DFT results

We ran r²SCAN+U on Ba₂Co₃Cu₅O₂₄Sr₆ (No. 3) and found that its average QTAIM charge of Ba is 1.58 e, its average QTAIM charge of Sr is 1.64 e, its average QTAIM charge of Cu is 1.42 e, its average QTAIM charge of Co is 1.78 e and its average QTAIM charge of O is -1.06 e.
When CoIrMo₂ (No. 25) is calculated with r²SCAN, the average QTAIM charge of Mo is 0.63 e, the average QTAIM charge of Co is -0.21 e and the average QTAIM charge of Ir is -1.05 e.
When Cu₆Pd₆Sr (No. 71) is calculated with r²SCAN, the average QTAIM charge of Sr is 1.36 e, the average QTAIM charge of Pd is -0.31 e and the average QTAIM charge of Cu is 0.08 e.
We ran r²SCAN on GaSc₆Si₂ (No. 71) and found that its average QTAIM charge of Sc is 1.11 e, its average QTAIM charge of Ga is -2.44 e and its average QTAIM charge of Si is -2.12 e.
When HfPd₆Zr₅ (No. 12) is calculated with r²SCAN, the average QTAIM charge of Hf is 1.70 e, the average QTAIM charge of Zr is 1.40 e and the average QTAIM charge of Pd is -1.45 e.
We ran r²SCAN on AlCTa₃ (No. 63) and found that its average QTAIM charge of Ta is 0.78 e, its average QTAIM charge of Al is -0.31 e and its average QTAIM charge of C is -2.04 e.
When O₉P₂VZn₂ (No. 108) is calculated with r²SCAN+U, the average QTAIM charge of Zn is 1.45 e, the average QTAIM charge of V is 2.14 e, the average QTAIM charge of P is 3.89 e and the average QTAIM charge of O is -1.42 e.
When BiCuO₈P₂ (No. 11) is calculated with r²SCAN+U, the average QTAIM charge of Bi is 2.31 e, the average QTAIM charge of Cu is 1.36 e, the average QTAIM charge of P is 3.86 e and the average QTAIM charge of O is -1.42 e.
When C₆H₃Br₃O₂ (No. 19) is calculated with r²SCAN+rVV10, the average QTAIM charge of C is 0.20 e, the average QTAIM charge of H is 0.44 e, the average QTAIM charge of O is -1.18 e and the average QTAIM charge of Br is -0.05 e.
When Ac₂CeO₆Rb₂ (No. 12) is calculated with r²SCAN, the average QTAIM charge of Rb is 0.83 e, the average QTAIM charge of Ce is 2.28 e, the average QTAIM charge of Ac is 2.20 e and the average QTAIM charge of O is -1.39 e.
When CaAg3Rh4O12 (Im-3) is calculated with r²SCAN, the average QTAIM charge of Ag is 1.17 e, the average QTAIM charge of Ca is 1.64 e, the average QTAIM charge of Rh is 1.55 e and the average QTAIM charge of O is -0.95 e.
When ordered KIn₀.₅Ga₁.₅I₃ (No. 12) is calculated with r²SCAN+rVV10, the average QTAIM charge of K is 0.82 e, the average QTAIM charge of In is 0.62 e, the average QTAIM charge of Ga is 0.57 e and the average QTAIM charge of I is -0.66 e.
We ran r²SCAN on Ga₂Ge₃La₃ (No. 108) and found that its average QTAIM charge of La is 1.42 e, its average QTAIM charge of Ga is -0.40 e and its average QTAIM charge of Ge is -1.16 e.
When LaPd₁₂Y₃ (No. 123) is calculated with r²SCAN, the average QTAIM charge of La is 1.46 e, the average QTAIM charge of Y is 1.74 e and the average QTAIM charge of Pd is -0.56 e.
When As₂Si₂TaZr (No. 99) is calculated with r²SCAN, the average QTAIM charge of Zr is 1.58 e, the average QTAIM charge of Ta is 1.30 e, the average QTAIM charge of Si is -0.52 e and the average QTAIM charge of As is -0.92 e.
We ran r²SCAN on NpO₆PtRb₂ (No. 139) and found that its average QTAIM charge of Rb is 0.88 e, its average QTAIM charge of Pt is 1.31 e, its average QTAIM charge of Np is 2.87 e and its average QTAIM charge of O is -0.99 e.